Simulation summary

Q: What does r2SCAN+rVV10 give for tetragonal barium metatantalate (BaTa2O6) (P4/mmm)?
A: The mass density is 7.82 g/cm3 and the atomization energy per atom is 7.27 eV/atom.
In the lab, BaTa2O6 (hexagonal, P6/mmm) shows a density of 7.65 g/cm³ (experimental density).